Calculated properties

LaYSc2O6 in I-42m | DFT-PBEsol | electron effective mass: 0.97 electron masses
GaAl3O6 in Cm, neutral Al vacancy (site 2 of 3), 30-atom cell | DFT-r2SCAN | net spin moment of the cell: 3 μB | largest spin moment on one atom: 0.529 μB
WGeSi in Fmm2, (010) face, 14.0 Å thick | DFT-r2SCAN | work function: 4.4 eV
CuNi3Sn2 in Immm | DFT-PBE | lattice constant a: 3.609 Å | lattice constant b: 3.879 Å | lattice constant c: 12.77 Å | density: 8.867 g/cm³ | mean distance to the nearest neighbour: 2.537 Å | shortest distance between two atoms: 2.469 Å
Al2YGe2 in P-3m1, Si substitutional on Ge (Si_Ge), substitution level 1/12 | DFT-PBE | substitution energy: 0.1 eV
B-phase VO2 | r2SCAN+D3(BJ)-ATM | magnetic moment: 0.3 μB per atom
NiPdPtFe in Pmmm | MACE-MPA-0 (machine-learned potential) | shear modulus (Hill average): 83.24 GPa | Young's modulus (Hill average): 218.3 GPa | Poisson's ratio (Hill average): 0.312
WHfO4 in Cmmm, (100) face, 10.1 Å thick | DFT-r2SCAN | work function: 4.8 eV
PbSb2O6-type SrSb2O6 in P-31m, (11-20) surface, 5.4 Å film | PET-OMat-S+D3(BJ) (machine-learned potential) | surface energy: 1.2 J/m²
VNbN2 in P3m1, (11-20) face, 7.7 Å thick | DFT-PBEsol | density of states within about 0.2 eV of the Fermi level: 0.608 states/eV per atom
Mo2SSe3 in C2/m, two-dimensional structure, layer count 2 | PBE+D3(BJ) | cleavage energy: 0.6 J/m²
Al2ScLaO6 in Imm2, Sn substitutional on Al (Sn_Al), substitution level 1/8 | DFT-PBEsol (remark: doubtful: the cell isn't fully relaxed) | calculated widest gap near the Fermi level: 3.883 eV | calculated gap between filled and empty levels: 0.000 eV
Fe2Co2Ni in C2/m, (001) surface, 10.9 Å film | vdW-DF-C09 | density of states within about 0.2 eV of the Fermi level: 1.136 states/eV per atom | spin polarisation near the Fermi level: -67.37 % | largest spin moment on one atom: 3.018 μB
cubic SnSrO3 in Pm-3m | DFT-PBE | lattice constant a: 4.113 Å
Al2Ga2AsP3 in Pm | r2SCAN+D3(BJ) (remark: doubtful: it includes the strain energy of another functional's geometry) | energy of mixing from GaAlAs2 and GaAlP2 in the Pmc21 structure: 3.976 meV/atom
InAlPAs in R3m, (11-20) surface, 8.2 Å film | RPBE+D3 | ionization energy: 5.2 eV